Calculated properties

DFT-LDA gives BaO2 [Cmcm] (-3.6% uniaxial strain along [010]) an average ε∞ of 3.256 and a polarization-averaged long-wavelength refractive index of 1.804. In experiments on unstrained BaO2 (I4/mmm), the refractive index is 1.85 (at 589 nm, greatest principal value).

MACE-MPA-0 (machine-learned potential) predicts that Zn2GaAl [C2/m] (at 16 GPa) has a lowest optical-branch frequency at the BZ center (negative for an imaginary mode) of 72.30 1/cm.